Computed values

PET-MAD-S 1.6 (machine-learned potential) gives orthorhombic Ag₅CuSn₂ (Pmm2) (+1.2% uniaxial strain parallel to [100]) an energy relative to the unstrained cell of 0.530 meV/atom and a uniaxial stress, positive in tension of 0.782 GPa.